Simulation summary

| Crystal | Symmetry | System | Theory | Remark | Result |
|---|---|---|---|---|---|
| ZnInGaO4 | R3m | interstitial Mn | r2SCAN with HSE06 band edges | a lower state may be missing; the guest may have taken a host atom's site; a further charge may be stable | highest stable charge 4 e |
| Mo at the Σ5 (310)[001] symmetric tilt grain boundary in fcc Cu | - | substituting for Cu, 4.95 solute atoms per nm² | PBEsol | the functionals differ on the solute's moment | magnetic moment of the Mo solute 0.00 μB |
| gaseous PH2(SMe) | - | name: (methanethiolato)phosphine | binary-encounter-Bethe (BEB) theory on Hartree-Fock orbitals with an ωB97M-V threshold | not checked against measurements | total electron-impact ionization cross section at 10 eV 0.163 Å²; total electron-impact ionization cross section at 12 eV 0.900 Å²; total electron-impact ionization cross section at 15 eV 2.30 Å²; total electron-impact ionization cross section at 20 eV 4.89 Å²; total electron-impact ionization cross section at 30 eV 8.31 Å²; total electron-impact ionization cross section at 50 eV 10.7 Å² |
| non-crystalline In–Ga–Zn oxide with [In]:[Ga]:[Zn] = 4:2:3 | - | 32 In atoms, defect-free, quenched sample 4 | r2SCAN | not checked against measurements; a learned potential made the glass | standard deviation over atoms of the initial-state In 1s shift 0.28 eV; lowest initial-state In 1s binding-energy shift (relative to their mean) -0.56 eV; highest initial-state In 1s binding-energy shift (relative to their mean) 0.67 eV |
| aqueous Si(CH=CH2)(OH)2-OSiH3 | - | before any attack on the bond shown by the dash | ωB97M-V/SMD//B3LYP-D4 | - | Si-O Wiberg bond order (bond to the leaving group) 0.72; intrinsic atomic orbital charge on the central Si 1.85 e; intrinsic atomic orbital charge on the leaving O -1.02 e; HOMO energy -10.318 eV; LUMO energy (may be a diffuse state) 0.797 eV |
| gallium nitride | P6_3mc, #186 | substitutional Si solute on the Ga site at the (0001) growth fault (I1), charge +1 | PBEsol on r2SCAN geometries | not checked against measurements | segregation energy (on the site nearest the fault plane, negative if bound, from the side of the polar fault on which the guest's energy is lower) 0.001 eV; segregation energy (on the lowest site near the fault, negative if bound, from the side of the polar fault on which the guest's energy is lower) 0.002 eV |
| non-crystalline In–Ga–Zn oxide with [In]:[Ga]:[Zn] = 3:1:2 | - | In atom (with a share of the trapped electrons; neighbours O at 2.11, 2.18 and 2.29 Å; nearest metal Zn at 2.67 Å; 4.36 Å from the defect) at interstitial H (charge -1; as a hydroxyl; nearest metals Ga at 2.3 Å, In at 2.7 Å, In at 2.7 Å, Zn at 3.1 Å and In at 3.2 Å) | r2SCAN | a learned potential made the glass; metals trap two of the electrons, and in HSE06 such forms are almost never as stable as charge +1; includes a lasting rearrangement of the glass | gain of s electrons in the atom's sphere (relative to the same atom without the defect) 0.22 |
| SH on N's site in free-standing monolayer h-BN | - | - | r2SCAN+rVV10+SOC | the conduction band edge is a weakly bound state; such values missed their lab check | transition level below conduction band (+1/0) 5.70 eV; transition level below conduction band (0/-1) -0.17 eV |
| unimolecular decomposition SiH3I⁻ → I + SiH3⁻ in vacuum | - | - | ωB97M-V//ωB97X-D3(BJ) | not checked against measurements | dissociation energy at 0 K 1.99 eV |
| amorphous HfO2 with 6.7 F per nm² | - | reaction Hf* + F* + H(Me2amd)(g) → Hf(Me2amd)* + HF(g) (Me2amd = N,N'-dimethylacetamidinate) at a top Hf atom (originally bonded to 5 F and 1 O), 1.19 nm² cell | r2SCAN+rVV10 | not checked against measurements; one patch of a glass that a learned potential made; the surface is metastable, as it has a lower form | reaction energy of the ligand's uptake 0.06 eV |
| SiFCH3(ads) on Si-terminated MoSi2(112), tetragonal phase | - | - | RPBE//rev-vdW-DF2 | the same calculation in rev-vdW-DF2 missed its lab check | formation energy (against CH4(g), SiH4(g), HF(g) and H2(g)) -0.82 eV |
| hydroxylated m-ZrO2(-111) with 4.5 bridging OH/nm² | - | acetylacetone (enol) adsorbed, 1.33 nm² cell | r2SCAN+rVV10 | - | shortest distance from the molecule's O to the surface's Zr 2.39 Å; shortest distance from the molecule's H to the surface's O 2.17 Å; net Bader charge of the adsorbed molecule 0.01 e |